DFT results

Q: What does DSH give for the O$_{\mathrm{i}}^{×}$ defect in rhombohedral KCdN$_{3}$O$_{6}$ (R3) (33-atom cell)?
A: The calculated widest DOS gap near the Fermi level E$_{F}$ is 6.790 eV and the calculated gap between the highest occupied and lowest unoccupied levels is 6.790 eV.

Task: estimate the SCAN+rVV10 result for monoclinic CaMoSiO$_{5}$ (C2/c).
Answer: calculated widest DOS gap near the Fermi level E$_{F}$ 1.915 eV and calculated gap between the highest occupied and lowest unoccupied levels 0.050 eV

Task: estimate the HSE06 hybrid DFT result for RbSr2BiO5 (Immm).
Answer: calculated widest DOS gap near the Fermi level E$_{F}$ 2.796 eV and calculated gap between the highest occupied and lowest unoccupied levels 2.796 eV

Q: What does HSE06 hybrid DFT give for the As$_{\mathrm{Se}}$ defect in monoclinic Cu$_{2}$InAlS$_{2}$Se$_{2}$ (C2) (1 in 10)?
A: The calculated widest DOS gap near the Fermi level E$_{F}$ is 0.858 eV, the calculated gap between the highest occupied and lowest unoccupied levels is 0.582 eV, the total spin moment m$_{s}$ of the cell is 1 Bohr magnetons and the maximum spin magnetic moment on a single atom is 0.237 Bohr magnetons.

Task: estimate the r2SCAN+D3(BJ)-ATM result for the Ir$_{\mathrm{Sn}}$ defect in rutile SnO$_{2}$ (P4$_{2}$/mnm) (1 in 8).
Answer: calculated widest DOS gap near the Fermi level E$_{F}$ 0.443 eV and calculated gap between the highest occupied and lowest unoccupied levels 0.443 eV
When undoped SnO2 (tetragonal, P42/mnm) is measured, the band gap is 3.6 eV.

Q: What does HSE06 hybrid DFT give for the Pd$_{\mathrm{Li}}$ defect in ilmenite LiNbO$_{3}$ (1 in 8) (remark: doubtful)?
A: The calculated widest DOS gap near the Fermi level E$_{F}$ is 1.912 eV.
Experimentally, undoped LiNbO3 (R3c) has a band gap of 4.0 eV (approximate).

Task: estimate the HISS result for the Sb$_{\mathrm{P}}^{×}$ defect (site 4 of 4) in orthorhombic In$_{4}$AlP$_{4}$Sb (Imm2) (30-atom cell).
Answer: calculated widest DOS gap near the Fermi level E$_{F}$ 1.319 eV and calculated gap between the highest occupied and lowest unoccupied levels 1.319 eV

Task: estimate the MGGAC result for rhombohedral BaTiO3 (R3m).
Answer: calculated widest DOS gap near the Fermi level E$_{F}$ 2.907 eV and calculated gap between the highest occupied and lowest unoccupied levels 2.907 eV
Experiment gives BaTiO3 (tetragonal, P4mm) a band gap of 3.2 eV (approximate).

Q: What does HSE06+D3(BJ) give for Ga substituting for Hg in HgAlSCl (P3m1) (1 in 9)?
A: The calculated widest DOS gap near the Fermi level E$_{F}$ is 1.574 eV and the calculated gap between the highest occupied and lowest unoccupied levels is 0.000 eV.

Task: estimate the DD-RSH-CAM result for the V$_{\mathrm{Sb}}^{×}$ defect in hexagonal Ba$_{2}$Mg$_{2}$Sb$_{2}$O (P6$_{3}$/mmc) (42-atom cell) (remark: doubtful).
Answer: calculated widest DOS gap near the Fermi level E$_{F}$ 0.870 eV, total spin moment m$_{s}$ of the cell 0.500 Bohr magnetons and maximum spin magnetic moment on a single atom 0.011 Bohr magnetons

Task: estimate the HSE06 hybrid DFT result for the Se$_{\mathrm{Te}}^{×}$ defect (site 2 of 3) in monoclinic Zn$_{6}$S$_{2}$SeTe$_{3}$ (Cm) (36-atom cell).
Answer: calculated widest DOS gap near the Fermi level E$_{F}$ 1.621 eV and calculated gap between the highest occupied and lowest unoccupied levels 1.621 eV

Q: What does HSE06 hybrid DFT give for the point defect Ta(W) in HK3OS4W (Pmn21, #31) (site fraction 1/4)?
A: The calculated widest DOS gap near the Fermi level E$_{F}$ is 2.762 eV, the calculated gap between the highest occupied and lowest unoccupied levels is 0.645 eV, the total spin moment m$_{s}$ of the cell is 1 Bohr magnetons and the maximum spin magnetic moment on a single atom is 0.225 Bohr magnetons.

Q: What does r2SCAN meta-GGA give for tetragonal AgCuCdSiS$_{4}$ (I$\bar{4}$)?
A: The calculated widest DOS gap near the Fermi level E$_{F}$ is 1.270 eV and the calculated gap between the highest occupied and lowest unoccupied levels is 1.270 eV.

Task: estimate the HSE06 hybrid DFT result for the Bi$_{\mathrm{Se}}$ defect in monoclinic Ni$_{3}$Se$_{4}$O$_{10}$Cl$_{2}$ (C2/m) (1 in 8) (remark: not the ground state).
Answer: calculated widest DOS gap near the Fermi level E$_{F}$ 1.438 eV, calculated gap between the highest occupied and lowest unoccupied levels 1.008 eV, total spin moment m$_{s}$ of the cell 11 Bohr magnetons and maximum spin magnetic moment on a single atom 1.744 Bohr magnetons

Q: What does HSE06 hybrid DFT give for As substituting for Te in WMo2S5Te (P3m1) (1 in 7)?
A: The calculated widest DOS gap near the Fermi level E$_{F}$ is 0.247 eV and the calculated gap between the highest occupied and lowest unoccupied levels is 0.000 eV.

Q: What does HSE06 hybrid DFT give for a neutral Zr-on-Ca antisite in Ca6ZrSe8 (Fm-3m) (30-atom cell) (remark: doubtful: the moment doesn't fit the electron count, so bands are partly filled on this k-mesh)?
A: The calculated widest DOS gap near the Fermi level E$_{F}$ is 1.710 eV, the calculated gap between the highest occupied and lowest unoccupied levels is 0.000 eV, the total spin moment m$_{s}$ of the cell is 1.5 Bohr magnetons and the maximum spin magnetic moment on a single atom is 0.733 Bohr magnetons.